beta-Si₂Th, (10-10)-oriented surface by r²SCAN+rVV10 → E_vac − EF 4.5 eV
CuIn2Al2F15 (P21/c) by HSE06 → theoretical min. direct gap 3.69 eV, theoretical band gap in the presence of spin-orbit coupling 3.66 eV